Simulation summary

At the r²SCAN level, GdAlO3 perovskite (Pnma) shows a fraction of the positive contribution to thermal expansion canceled by modes with negative Grüneisen parameters at 300 K (r2SCAN) of 0.00 % and an orientationally averaged coefficient of linear thermal expansion α$_L$ at 300 K from fully quasiharmonic r²SCAN calculations of 7.0 ×10⁻⁶ K⁻¹.
At the r²SCAN level, the (211) surface of Ag3VSe4 (P-43m) (remark: may be polar) shows a specific surface energy of 0.41 J/m².